1. reconstructed clean m-ZrO2(001) surface, recoil ejection of O from the surface, 1.07 nm² slab at 0 K, outermost O launched along the outward normal, 2 bonds to substrate Zr: r2SCAN meta-GGA ⟨d(O-Zr)⟩ to the surface before the kick 1.96 Å, atoms-in-molecules (AIM) charge on the kicked O before the impulse -1.21 e, average net atomic charge (Bader) per Zr atom bonded to it before the recoil is applied 2.58 e
2. amorphous phase of In-Ga-Zn-O with 5:1:3 cation stoichiometry, Zn atom (bonded to 5 O; 3.31 Å from the defect) at an O vacancy (charge +2; the missing O was bonded to 1 In, 1 Ga and 1 Zn; nearest metals Ga at 1.8 Å, Zn at 2.1 Å, In at 2.4 Å, Zn at 3.3 Å and In at 3.4 Å): HSE06 on r2SCAN geometries (remark: such values missed their lab check; a learned potential made the glass; the sign means little, as η is near 1) ⁶⁷Zn quadrupolar coupling constant C_Q -23.3 MHz
3. amorphous SiO2 surface at a coverage of 4.1 OH per nm², C atom (in C6H16N2Zr; bonded to 3 H and N; one of 2 alike) of the adsorbed product of the step O-H* + O-Zr(NEtMe)3* → (O)2Zr(NEtMe)2* + HNEtMe (earlier: Zr(NEtMe)4 binds at O-H and loses NEtMe as HNEtMe), areal coverage of 0.69 per square nanometer: PBEsol ΔSCF on r2SCAN+rVV10 geometries (remark: its lab check passed, but had no case like this; one small patch, and a learned potential made the glass; the surface is metastable, as it has a lower form; the product may have lower forms) C 1s core-level binding energy (CLBE, from the surface's pre-adsorption vacuum level, aligned to one measured peak) 290.74 eV
4. ZrSi2 (space group Cmcm), Sc migration by the vacancy mechanism, on Zr's site, paired with a vacancy of Zr, axes c < a < b, rich limits set by the pure elements or spontaneous vacancies, ignoring other compounds: PBEsol on r2SCAN geometries (remark: the same calculation in r2SCAN missed its lab check; diffusion in real samples may be far faster) activation energy for diffusion including vacancy formation in the zirconium-rich limit 8.83 eV, activation energy for diffusion including vacancy formation in the silicon-rich limit 6.55 eV
5. amorphous In-Ga-Zn oxide (In:Ga:Zn = 1:3:6), O atom (bonded to 2 In and 1 Zn; 1.66 Å from the defect) at interstitial H (charge +1; as a hydroxyl; nearest metals Zn at 2.3 Å, Zn at 2.4 Å, Zn at 2.8 Å, Zn at 2.9 Å and In at 2.9 Å): HSE06 on r2SCAN geometries (remark: such values missed their lab check; a learned potential made the glass) ¹⁷O quadrupolar coupling constant C_Q 3.13 MHz
6. hydrogenated amorphous silicon carbonitride (SiCN:H) with 21% H (modelled as Si46N32C26H28), reaction Si-H + HCl → Si-Cl + H2 of one molecule with one Si-H bond, at one 1.5 Å bond picked as typical, with the attacked Si bonded to H at 1.50, C at 1.78, C at 1.82 and C at 1.97 Å, and the leaving H to 1 Si: rev-vdW-DF2 on r2SCAN+rVV10 geometries (remark: the same calculation in r2SCAN+rVV10 missed its lab check on reaction energies; the glass is a bond-switching model; this glass's gap and easiest reactions may be those of defects) final-state energy relative to the free reactant molecule and pristine glass (by-product in the gas phase, negative if exoergic) -0.99 eV
7. wurtzite aluminium nitride, N_i-Y_Al complex, charge -1, Cs symmetry, atom: the defect's N, with 1 N, 2 Al and 1 Y as neighbours: r2SCAN meta-GGA on-site force constant along the stiffest axis (all other atoms fixed) 45.0 eV/Å², on-site IFC (intermediate axis, other atoms fixed) 17.1 eV/Å², on-site IFC (softest axis, other atoms fixed) 12.7 eV/Å²
8. CH2C(O)CHCO* → CH2C(CH)O* + CO* on Pt(111): rev-vdW-DF2 (remark: not checked against measurements) reaction energy at infinite separation of the adsorbed species -0.48 eV
9. elemental silicon-I, complex of interstitial vanadium and an Au substitutional, charge -1, spin 3/2, about C3v symmetry, nucleus: Si with 4 Si at 2.32 to 2.36 Å, 4.81 Å from the atom with the most spin, mean of 3 alike: HSE06 hybrid DFT (remark: sensitive to the k-mesh; the isotropic part lacks core polarization) Fermi-contact hyperfine coupling a for silicon-29 -14.4 MHz, b(²⁹Si) (A∥ = a + 2b) -0.57 MHz
10. amorphous phase of In-Ga-Zn-O with 3:2:1 cation stoichiometry, 102 O atoms, defect-free, melt-quenched sample 6: LAK on r2SCAN geometries (remark: such values missed their lab check; a learned potential made the glass) site-averaged absolute value of C_Q for ¹⁷O (all O sites) 3.67 MHz, mean absolute ¹⁷O quadrupolar coupling constant C_Q over the 56 sites coordinated by 3 metal atoms 4.68 MHz, mean absolute ¹⁷O quadrupolar coupling constant C_Q over the 44 sites coordinated by 4 metal atoms 2.46 MHz
11. 4H-carborundum, S_Si, 4H, Si(k) site, q = -1, S = 1/2, approx. Cs symmetry: r2SCAN on HSE06 geometries total carbon spin population 0.66 electrons, total sulfur spin population 0.14 electrons, total silicon spin population 0.20 electrons
12. the gas-phase oxidative addition Pt(CH2CHCH2)2 + SiH4 → PtH(CH2CHCH2)2(SiH3): PW6B95-D3(BJ)//ωB97X-D3(BJ) (remark: the same calculation in ωB97M-V missed its lab check on activation energies) enthalpy of the singlet transition state relative to the separated reactants at 298 K 34.8 kJ mol⁻¹
13. transition state of the gas-phase abstraction Cu(P(CH3)3)(acac) + NH2 → Cu(CH3C(O)CHC(CH2)O)(P(CH3)3) + NH3, doublet path; acac: acetylacetonate: ωB97X-D3(BJ) absolute frequency of the imaginary mode 1770 cm^-1, Hirshfeld fragment charge (first reactant) 0.04 e, sum of atomic spin populations over the first reactant 0.44
14. reaction TiO(CH3CH(CH3)O)* → Ti(CH3CH(CH3)O)* + O* on N/Ti-terminated TiN(100): optB88-vdW//rev-vdW-DF2 (remark: this method puts whole depositions too far uphill) reaction energy at infinite separation of the adsorbed species 2.37 eV
15. cubic Y2O3 (space group Ia-3), Sb on Y's site, charge +1, spin 1/2, on the Y site with 6 O at a mean 2.28 Å, about C3 symmetry, nucleus: Y with 6 O at 2.23 to 2.40 Å, 3.52 Å from the atom with the most spin, mean of 3 alike: r2SCAN on HSE06 geometries (remark: this charge is never the stable one) net spin within the atom's Voronoi cell 0.006 electrons
16. vanadium trialuminide (VAl3) (space group I4/mmm), (110) cleavage, D0_22 structure: r2SCAN meta-GGA (remark: this method missed its lab check; r2SCAN probably overstates the clean faces' magnetism; leaves out plastic flow and lattice trapping) ideally brittle (Griffith) mode I toughness, minimised over crack front orientation 1.01 MPa m^0.5, ideally brittle (Griffith) mode I toughness, maximised over crack front orientation 1.08 MPa m^0.5
17. gaseous Ge(Me-amd)2⁺, doublet, cation of: bis(N,N'-dimethylacetamidinato)germanium: ωB97X-D3(BJ) net atomic charge of germanium in the Hirshfeld scheme 0.49 e, Hirshfeld charge on each N,N'-dimethylacetamidinato ligand 0.25 e, Hirshfeld Nα − Nβ for the Ge atom 0.62, Hirshfeld spin population on each N,N'-dimethylacetamidinato ligand 0.19
18. the reaction C2H2* → CHC* + H* on Ru/Si-terminated CsCl-type RuSi(110) precovered with 14.4 Si per nm², 0.97 nm² cell: r2SCAN+rVV10//rev-vdW-DF2 (remark: the same calculation in rev-vdW-DF2 missed its lab check on clean surfaces' barriers; the barrier may be too high, as the path starts above the reactants' lowest state; the surface itself rearranges; the barrier may be too low, as DFT didn't follow the whole path) transition-state energy relative to the gas-phase reactant -0.67 eV, transition-state energy relative to that on the clean surface, both referenced to the gas phase 0.10 eV
19. wurtzite gallium mononitride, Rh_i, charge state -1: r2SCAN meta-GGA Q_N (Bader, single atom at r = 2.9 Å from the defect centre) -1.58 e, 3-atom average of the N net atomic charge (Bader) at 3.3 Å from the defect center -1.61 e, 2-atom average of the N net atomic charge (Bader) at 3.5 Å from the defect center -1.61 e, Q_Ga (Bader, single atom at r = 3.6 Å from the defect centre) 1.60 e, Q_Ga (Bader, single atom at r = 3.7 Å from the defect centre) 1.60 e
20. a 3-atom Fe cluster on monolayer WS2, lowest form found, unreacted with the surface: rev-vdW-DF2 (remark: the same calculation in r2SCAN+rVV10 missed its lab check; rests on an intact structure that is metastable against reacting with the surface; the flat form isn't level) energy gain per atom on clustering of isolated adatoms (positive if clustering is favourable) 0.61 eV, reaction energy for cluster(N) → cluster(N−1) + isolated adatom, all adsorbed 1.25 eV, excess energy per atom relative to the bulk metal 2.47 eV, per-atom atomisation energy of the adsorbed cluster into gas-phase atoms, leaving the clean slab 2.57 eV
21. lone Ag adatom on a coherently strained 2 ML Ag overlayer on Mo(110): RPBE (remark: not checked against measurements; the search for paths was incomplete; a lower route may have been missed; probably depends on the cell's size; the added element's arrangement is assumed) activation energy for adatom hopping along the easiest direction 0.158 eV
22. hydroxylated bixbyite In2O3(111), with 3.4 bridging OH per nm², Hf atom (in C8H25HfN4; bonded to 4 N, and to 2 O of the surface) of reacted Hf(NMe2)4 (turned into C8H25HfN4 (with H from the slab, on In and O)), coverage 0.56 per nm²: r2SCAN ΔSCF on r2SCAN+rVV10 geometries (remark: not checked against measurements; other products may be lower; less sure for a transition metal in a compound) Hf 4f7/2 core-level binding energy shift relative to hafnium bonded to 4 nitrogen atoms in gas-phase tetrakis(dimethylamido)hafnium -0.16 eV, ΔEIS(Hf 4f7/2) relative to Hf bonded to 4 N in gaseous Hf(NMe2)4 0.78 eV, final-state (screening) contribution to the Hf 4f7/2 core-level shift relative to Hf bonded to 4 N in gaseous Hf(NMe2)4 -0.94 eV
23. amorphous In-Ga oxide (In:Ga = 1:1), Ga atom (bonded to 4 O; 3.78 Å from the defect) at interstitial H (charge -1; as H on metal; nearest metals In at 1.7 Å, Ga at 2.7 Å, In at 2.8 Å, Ga at 2.8 Å and Ga at 3.4 Å): r2SCAN meta-GGA (remark: such values missed their lab check; a learned potential made the glass; usually not the lowest form at this charge) ⁷¹Ga quadrupolar coupling constant C_Q 17.6 MHz, ηQ 0.53
24. ordered AlSb0.5As0.5 (space group P-4m2), F_As, ordered alloy, elemental reference states for all atomic chemical potentials: r2SCAN+rVV10 with HSE06 band edges (remark: not checked against measurements) energy of defect formation with the Fermi level at the gap centre -1.50 eV, favoured charge state with the Fermi energy at the middle of the band gap 0.00 e